Simulation summary

Crystal, Symmetry, Method, Crystallographic density D_x [g/cm^3], Energy above the convex hull of competing phases [meV per atom]
Ca2Hg2FeO5, "R3m, No. 160", r²SCAN+U, 6.41, 36